* trigonal In3GaSe2S2 (space group P3m1), point defect V_In[0] (site 5 of 6), 48-site supercell, all Δμ = 0 relative to the elemental phases: rVV10 formation energy E_f 2.88 eV
* (010)-oriented orthorhombic Cu2O3 surface (space group Fdd2), slab thickness = 14.9 Å: HSE06 CBM depth below vacuum 6.47 eV
* VCr4Al, (101) surface slab, ~8 Å thick, outermost Cr replaced by W: PBEsol+DMFT highest long-lived on-site d-electron moment in the paramagnetic (PM) phase 0.301 μB, maximum short-time (τ = 0) d-shell moment 2.011 μB, QP mass enhancement 1.183
* orthorhombic HfZrCuSi4 (space group Cmcm): r2SCAN+SOC N(E) within ~0.4 eV of EF 0.251 states/eV per atom
* Zr2MnCu (space group P4/mmm), (110) surface, 6.8 Å film: PET-OMat-S (machine-learned potential) surface energy σ 1.70 J/m2
* Mg14ZrAl (space group Amm2), Au substituting for Mg (site 5 of 7), 1 in 28: AM05 N(E) within ~0.4 eV of EF 0.449 states/eV per atom
* PdSe2 (space group Pa-3), W substituting for Pd, 1 in 8: N12 N(E) within ~0.4 eV of EF 0.562 states/eV per atom
* tetragonal Ba2ZrTiN4 (space group P4mm), point defect O_N (next to 1 Zr), 1 out of 16: r²SCAN (remark: doubtful) net μ_spin per cell 0.458 μB, highest spin magnetic moment among all atomic sites 0.072 μB